Calculated properties

We ran HSE06 on tetragonal Na<sub>2</sub>ThPuF<sub>8</sub> (sodium thorium plutonium fluoride) in I-4m2, no. 119 and found that its theoretical smallest valence-to-conduction band separation at the same k-point is 0.83 eV.
When CoMn2(PO4)3 in P-1 is calculated with r2SCAN+U, the n-type DOS effective mass is 2.0 m₀, the effective density of states in the conduction band at room temperature is 7.3e+19 cm⁻³, the CB1–CB2 separation within the CBM spin channel is 0.21 eV, the spin splitting between the conduction band edges is 0.02 eV, the hole effective mass m<sub>p</sub>* is 2.4 m₀ and the m<sub>h</sub>* (DOS) is 2.2 m₀.
We ran r²SCAN on monoclinic Zr<sub>2</sub>Ta<sub>3</sub>Si<sub>4</sub> (zirconium tantalum silicide) in P2<sub>1</sub>/c, no. 14 and found that its volume is 16.5 A^3/atom.
When neodymium cobalt arsenide (NdCo2As2) in I4/mmm is calculated with r²SCAN, the volume is 16.5 A^3/atom.